the electron-induced dipolar dissociation of gaseous SbH$_2$(SiH$_3$) into H⁻ and rearranged SbH(SiH$_3$)⁺ was studied in ωB97M-V//ωB97X-D3(BJ) (remark: not checked against measurements), where its minimum energy thermochemically required for the reaction at 0 K equals 10.10 eV.